r2SCAN+rVV10 gives a free-standing (010) slab of polar orthorhombic (Pca21) Hf0.5Zr0.5O2 with 6 cation layers (polar c axis, alternating Hf and Zr planes, 2×1 supercell, clean surfaces) (remark: not checked against measurements) a surface stress σ_s parallel to the 10.12 Å side of the cell (+ tensile, − compressive) of -1.42 N/m, a surface stress τ transverse to the 10.12 Å unit-cell edge (τ > 0 tensile) of 0.64 N/m and an unsigned shear surface stress along the cell's 10.12 Å side of 3.08 N/m.